HSE predicts that ordered GeSe<sub>0.25</sub>Te<sub>0.75</sub> (P4/mmm, #123) has a theoretical smallest direct gap of 0.353 eV.